Computed values

At the r2SCAN level, Sc$_2$Au$_6$In [No. 12] shows a 450 nm reflectance of 51 %, a 550 nm reflectance of 53 %, a 633 nm reflectance of 53 % and a 650 nm reflectance of 53 %.
According to HSE06, C9H16N2O3 [P-1] has a calculated direct band gap of 5.44 eV and a calculated E$_g$^SOC of 5.44 eV.
According to r2SCAN, C15 TmIr$_2$ has an imaginary part of the dielectric constant due to interband transitions at 0.5 eV of 77, an imaginary part of the dielectric constant due to interband transitions at 0.75 eV of 75, an imaginary part of the dielectric constant due to interband transitions at 1 eV of 69, an imaginary part of the dielectric constant due to interband transitions at 1.25 eV of 49, an imaginary part of the dielectric constant due to interband transitions at 1.5 eV of 39 and an imaginary part of the dielectric constant due to interband transitions at 2 eV of 38.
According to r2SCAN, Kurrol's salt (sodium metaphosphate) [No. 14] has an electron density-of-states effective mass of 0.52 m_e, a conduction band effective density of states N$_c$ at room temperature of 9.5e+18 cm^-3, an energy separation to the next conduction band of 0.94 eV, an effective mass (holes) of 9.5 m_e, a m*$_{DOS}$,h of 11 m_e and a VB effective density of states at room temperature of 8.8e+20 cm^-3.
At the r2SCAN level, CaHg4F12 [I4/mmm] shows a distance between the nearest mercury and fluorine atoms of 2.14 Å and a distance between the nearest calcium and fluorine atoms of 2.39 Å.
At the r2SCAN level, Hf$_2$TiAl [No. 123] shows a bare conduction-electron plasma energy E$_p$ of 2.94 eV, a lowest principal unscreened plasma frequency of 2.83 eV, a lowest plasmon energy ħω_pl of 16.52 eV, a plasmonic FOM (−Re ε/Im ε) at 633 nm of 0.19, a solar absorptance α$_s$ (opaque) of 38 % and a light transmittance τ$_v$ of a 10 nm layer of 20 %.
At the r2SCAN+rVV10 level, BaSnS$_2$ [No. 14] shows an energy offset between the first and second valence bands of 0.05 eV.
According to r2SCAN+U, MnGeTeO$_6$ [No. 163] has a G of 66.7 GPa, a Young's modulus of 173 GPa, a Poisson's ratio ν of 0.29, a density of 5.71 g/cm^3, a bulk modulus of 128 GPa and a universal anisotropy index (5G_V/G$_R$ + K$_V$/K$_R$ − 6) of 0.81.
At the r2SCAN+rVV10 level, C11H15N3O3S [P-1] shows an electric field gradient V$_{zz}$ at S of 4.18 ×10²¹ V/m², an EFG asymmetry parameter η at the S site of 0.33, an absolute value of eQV_zz/h at the sulfur nucleus of 7.02 MHz and a highest ν$_{NQR}$(S) of 3.57 MHz.
According to r2SCAN, SrLa$_3$Ni$_8$ [No. 160] has a small-sphere absorption in water over the 400–700 nm range of 12 μm²/μm³ and a small-sphere absorption in water over the 700–1350 nm range of 4.2 μm²/μm³.
According to r2SCAN+rVV10, tetragonal UH₄I₅ [I4] has a nearest-neighbour H–H distance of 0.74 Å and a distance between the nearest uranium and iodine atoms of 2.87 Å.
According to r2SCAN, Fe6IrSi [P4/mmm] has a density of electronic states at ε$_F$ of 0.77 per eV per atom.
At the r2SCAN level, GdAl [No. 63] shows an electron occupation of the 5d subshell per gadolinium atom of 2.2, a band center ε_5d − E$_F$ of occupied Gd states of -1.69 eV, an electron occupation of the 4f subshell per gadolinium atom of 7.0, a band center ε_4f − E$_F$ of occupied Gd states of -5.43 eV, an electron occupation of the 3p subshell per aluminum atom of 2.2 and a band center ε_3p − E$_F$ of occupied Al states of -2.35 eV.
At the r2SCAN+rVV10 level, La$_4$SbP$_2$Se [No. 10] shows a small-sphere absorption in water over the 400–700 nm range of 10 μm²/μm³ and a small-sphere absorption in water over the 700–1350 nm range of 5.1 μm²/μm³.
At the r2SCAN level, IrPd$_2$Zn$_8$ [No. 71] shows a mean Bader charge on iridium atoms of -1.14 e, a mean Bader charge on palladium atoms of -0.73 e and a mean Bader charge on zinc atoms of 0.33 e.
According to r2SCAN shifted to the HSE06 gap, NaGe [P21/c] has a long-wavelength index of refraction of 3.25, an electronic part of the relative permittivity (ε$_{el}$) of 10.6, a real refractive index (589 nm) of 4.37, a zero-frequency electronic birefringence Δn(0) of 0.054, a birefringence value (Δn) at λ = 589 nm of 0.464 and a photon energy at which the direct absorption coefficient reaches 1 μm⁻¹ of 1.51 eV.